orthorhombic Y3Co3In (space group Cmcm, #63)
functional: DFT (r2SCAN)
mean Y Bader volume: 16.9 Å³
mean Co Bader volume: 21.8 Å³
mean In Bader volume: 25.9 Å³

Cs2SrCaF6 (space group P4/mmm)
functional: DFT (r2SCAN)
mean Cs Bader volume: 34.9 Å³
mean Sr Bader volume: 16.0 Å³
mean Ca Bader volume: 11.8 Å³
mean F Bader volume: 17.2 Å³

triclinic C16H19NO (space group P-1, #2)
functional: r2SCAN+rVV10
mean C Bader volume: 9.7 Å³
mean H Bader volume: 6.5 Å³
mean O Bader volume: 18.4 Å³
mean N Bader volume: 14.0 Å³

rhombohedral Y2BiSe (space group R-3m, #166)
functional: r2SCAN+rVV10
mean Y Bader volume: 16.8 Å³
mean Bi Bader volume: 42.0 Å³
mean Se Bader volume: 33.4 Å³